amorphous InGaZnO4 of low density (5.53 g/cm³), O atom (neighbours Zn at 1.91 Å (which has 3 O), Ga at 1.93 Å (4 O), Zn at 2.12 Å (4 O), In at 2.26 Å (5 O); 2.48 Å from the defect) at an O vacancy (charge +2; the missing O was bonded to 2 In and 1 Zn; nearest metals In at 2.2 Å, In at 2.4 Å, Zn at 2.6 Å, Zn at 3.7 Å and Zn at 3.7 Å) by DFT (r2SCAN) (remark: not checked against measurements; a learned potential made the glass; without the cell's charged background, about 0.2 eV higher per unit of positive charge; with the core hole its sign may differ) → O 1s BE shift (initial state only) vs. mean O BE of the defect-free film 0.86 eV, initial-state ΔBE(O 1s) vs. the same atom without the defect 0.78 eV
step in which adsorbed MoO(C$_2$H$_5$)Cl$_2$ and adsorbed H react to give adsorbed MoOCl$_2$ and adsorbed C$_2$H$_6$ on Mo(110) by r²SCAN+rVV10//rev-vdW-DF2 (remark: the same calculation in rev-vdW-DF2 missed its lab check; the saddle is only one stage's, and another may be higher; DFT didn't follow the whole path) → transition-state energy relative to the separately adsorbed reactants 1.51 eV
otherwise H-terminated Si(001)-(2×1) with rebonded SB steps, reaction SiH2Cl2(g) → SiHCl2* + H* (dissociative adsorption) at the two atoms of the upper terrace's last dimer (bare Si and bare Si), 4.73 nm² cell by HSE06-D3(BJ)//r²SCAN+rVV10 with a CCSD(T) cluster correction (remark: r2SCAN+rVV10 missed its lab check on barriers) → E$_a$ (relative to the adsorbed state) 0.44 eV, ΔE$_{TS}$ with reactants at infinite separation as reference 0.05 eV, reverse reaction barrier 2.37 eV, overall kinetic barrier (largest cumulative energy climb between any state and a later one) 0.44 eV
monoclinic hafnium(IV) oxide in #14, interstitial fluorine atom next to a fluorine-for-oxygen substitution, charge +1, spin 1/2, on the O site with 3 Hf at a mean 2.08 Å, about C1 symmetry, nucleus: Hf with 6 O at 2.04 to 2.22 Å and 2 F at 2.22 to 2.43 Å, 2.21 Å from the atom with the most spin by PBEsol on HSE06 geometries (remark: a lower, rearranged state exists) → ∫(ρ↑ − ρ↓) dV over the atom's Voronoi cell -0.001 electrons
adatom of O on free-standing monolayer MoS2 (2H) under 2% biaxial compression by hybrid DFT (HSE06) → lowest-energy charge state for a mid-gap Fermi level 0.00 e, single stable charge state 0.00 e
amorphous InGaO_x (In/Ga = 1/1), O atom (neighbours Ga at 1.86 Å (which has 4 O), Ga at 1.93 Å (4 O), In at 2.15 Å (5 O); 2.95 Å from the defect) at an O vacancy holding one H (charge 0; as H on metal; the missing O was bonded to 1 In and 2 Ga; nearest metals In at 1.6 Å, Ga at 2.0 Å, Ga at 2.7 Å, Ga at 3.5 Å and In at 3.7 Å) by DFT (r2SCAN) (remark: not checked against measurements; a learned potential made the glass; this form is never the stable one in HSE06) → contact hyperfine parameter for O-17 -44.7 MHz, oxygen-17 principal hyperfine parameter A of smallest magnitude -33.3 MHz, intermediate-magnitude principal value of the ¹⁷O hyperfine tensor -33.7 MHz, principal ¹⁷O hyperfine coupling constant of largest magnitude -67.1 MHz
α-quartz silicon(IV) oxide, gold-for-silicon substitution, net spin 1 μB at charge -2 and 0 μB at charge -3, in a metastable form at charge -2 by hybrid DFT (HSE06) (remark: an unsure charge correction; one vibration describes it poorly; such barriers missed their lab check, and real ones can be far lower) → classical electron capture barrier at charge -2 from the configuration coordinate diagram 0.02 eV, Marcus barrier for electron capture in charge state -2 0.01 eV
otherwise H-covered Si(001)-2×1, reaction GeH3* + H* → GeH2* + H2(g) (elimination from an adsorbed fragment; the group's H leaves with the other site's H) at the two atoms of one dimer (Ge-GeH3 and Ge-H), 2.36 nm² cell by HSE06-D3(BJ)//r²SCAN+rVV10 with a ωB97M-V cluster correction (remark: not checked against measurements; the path's product lies well above the lowest) → E$_{rxn}$ to fully separated products 2.37 eV, ΔE(ads. products), pre-desorption reaction energy 2.21 eV, desorption energy of the gaseous product 0.16 eV